First-principles data

an optimally tuned hybrid (PBE-based) run on ordered Hf0.75Zr0.25O2 in #1 finished: tuned amount of Fock exchange in the short range = 26.0 %, quadratic spread of the Wannier function used to tune the functional = 1.07 Å²
an optimally tuned hybrid (PBE-based) run on ilmenite-type ZnGeO3 in #148 finished: tuned amount of Fock exchange in the short range = 25.6 %, quadratic spread of the Wannier function used to tune the functional = 0.90 Å²